Crystal, Space group, experiment, Functional, Result
V2Zn3Pb3TeO14, P321, "density = 6.374 g/cm³ (trigonal, polycrystal, X-ray density)", r2SCAN meta-GGA, elastic shear modulus 23.6 GPa; Young's modulus 63.2 GPa; Poisson's coefficient ν 0.34; D_calc 6.30 g/cc; bulk modulus (K) 63.3 GPa; universal anisotropy index A^U 0.35
antifluorite K2Te, -, -, r2SCAN+rVV10, "Pugh ratio (K/G) 2.17; vl 3.09 km s⁻¹; shear wave velocity 1.65 km s⁻¹; mean acoustic wave velocity 1.85 km s⁻¹; Debye temperature 155 K; κL,min 0.28 W/m·K"